formula & symmetry & case & functional & remark & base-10 logarithm of the mass-action constant for pair formation at 100 °C (dilute solution, concentrations per host atom) & base-10 logarithm of the mass-action constant for pair formation at 400 °C (dilute solution, concentrations per host atom) \\
\hline
Cu & No. 225 & Ta-F complex formed by replacing two Cu atoms with one Ta and one F, supercell size: 108 sites & DFT (r2SCAN) & not checked against measurements; the interaction reaches far, so further shells and periodic images may matter; only an order of magnitude, with no vibrational entropy & 7.9 & 4.4 \\
Ru & No. 194 & C-O interstitial pair, supercell size: 96 sites & RPBE on rescaled r2SCAN geometries & not checked against measurements; may not be converged with the cell's size; only an order of magnitude, with no vibrational entropy & 1.1 & 1.0 \\
Mo & Im-3m & C-F pair (interstitial C and F off-centre on a vacant Mo site), 108-site supercell & PBEsol on rescaled r2SCAN geometries & not checked against measurements; may include binding to the vacancy beside F; the interaction reaches far, so further shells and periodic images may matter; only an order of magnitude, with no vibrational entropy & 20.3 & 11.0 \\
Al & Fm-3m & Cu-F pair (Cu on Al's site and F off-centre on a vacant Al site), 108-site supercell & PBEsol on rescaled r2SCAN geometries & not checked against measurements; may include binding to the vacancy beside F; may not be converged with the k-mesh; only an order of magnitude, with no vibrational entropy & 1.8 & 1.6 \\
Ir & No. 225 & Cu_Ir-N_i pair, supercell size: 108 sites & RPBE on rescaled r2SCAN geometries & not checked against measurements; only an order of magnitude, with no vibrational entropy & 3.1 & 2.2 \\
NiSi & Pnma & C-O pair (C off-centre on a vacant Ni site and O off-centre on a vacant Ni site), MnP type structure, 96-site supercell & DFT (r2SCAN) & not checked against measurements; may include binding to the vacancies beside the guests; the two sharing one site, which wasn't tried, may be lower; the interaction reaches far, so further shells and periodic images may matter; only an order of magnitude, with no vibrational entropy & 20.7 & 11.6 \\
CuAl$_{2}$ & No. 140 & Mn_Cu-H_i pair, theta-phase crystal structure, 96 atomic sites per supercell & RPBE on rescaled r2SCAN geometries & not checked against measurements; the functionals find different magnetic states; only an order of magnitude, with no vibrational entropy & 2.8 & 2.2 \\